We ran transition-state theory on rev-vdW-DF2//r2SCAN+rVV10 on tricarbonyl(trimethylenemethane)ruthenium adsorbed on a full inhibitor layer of benzotriazole (bound by benzotriazole + OH* → C6H4N3* + H2O; 2.1 per nm²) on a-SiO$_{2}$ (4.1 OH/nm²) (lateral cell area: 1.45 nm²) (remark: not checked against measurements; one patch of a glass that a learned potential made; the slab has a lower form; with estimated vibrations) and found that its Arrhenius activation energy for molecular desorption (250 °C) is 0.60 eV, its log10 of the first-order rate constant for molecular desorption in s⁻¹ at 150 °C is 10.4, its log10 of the first-order rate constant for molecular desorption in s⁻¹ at 250 °C is 11.8 and its log10 of the first-order rate constant for molecular desorption in s⁻¹ at 350 °C is 12.7.